Si5GeN8 [Pm], neutral Si vacancy (site 5 of 5), 28-atom cell, from the pure elements
functional: r²SCAN
remark: doubtful: it includes the strain energy of another functional's geometry
defect formation enthalpy ΔHf: 11.78 eV

Nb2Li16N8O [No. 148], neutral Li_i, relative to the pure elements, supercell of 27 atoms
functional: PBE
defect formation enthalpy ΔHf: 2.43 eV

GeSiO4 [Pc], neutral O vacancy (site 4 of 4), 24-atom cell, from the pure elements
functional: PBEsol
defect formation enthalpy ΔHf: 3.99 eV

antifluorite OsK2Br6, neutral V_K, relative to the pure elements, supercell of 36 atoms
functional: PET-OMat-S (machine-learned potential)
defect formation enthalpy ΔHf: 3.27 eV